Simulation summary

Cu2FeMn4V5 [#51] by DFT-r2SCAN → bulk modulus 107 GPa
C2O2Ti3 [#166] by DFT-r2SCAN → bulk modulus 84 GPa
CuO4Ru [#65] by DFT-r2SCAN → bulk modulus 206 GPa
Cu2O4Zn [#141] by r2SCAN+U → bulk modulus 99 GPa
Ga2Li4MgO8Sn [#96] by DFT-r2SCAN → bulk modulus 131 GPa
half-Heusler PdSbSc [#216] by DFT-r2SCAN → bulk modulus 109 GPa
zinc titanium nitride [#4] by r2SCAN+rVV10 → bulk modulus 170 GPa
NbMo3O11 [P21/m] by r2SCAN+U+rVV10 → bulk modulus 54 GPa